PBEsol run on Be-Hf codoped zincblende AlN with 12.5% and 12.5% of the cations replaced, respectively, fully relaxed, single Al36Be6Hf6N48 SQS (remark: not checked against measurements) finished: energy relative to the wurtzite phase = 41.3 meV per formula unit